{"formula": "monoclinic HfO2", "sg": "P2_1/c", "case": "Pd substitutional on Hf, charge +2, spin 1, about C1 symmetry, nucleus: Hf with 7 O at 2.02 to 2.28 Å, 4.11 Å from the atom with the most spin", "xc": "r²SCAN on HSE06 geometries", "remark": "hardly checked against measurements for such a metal; the isotropic part lacks core polarization", "A_iso(¹⁷⁷Hf) [MHz]": -9.27, "¹⁷⁷Hf anisotropic hyperfine parameter b (A∥ = a + 2b) [MHz]": -0.28}